Formula & Symmetry & Method & Mass density [g/cm^3] & Formation energy with respect to competing phases [meV/atom] & Cohesion energy [eV per atom] & Total density of states (TDOS) at E_F [per eV per atom] \\
\hline
BaYFe4O7 & F-43m & r²SCAN & 5.16 & 120 & 5.56 & 0.24 \\
BaMn2SbSn & P4/nmm & r²SCAN & 5.95 & 43 & 3.41 & 0.20 \\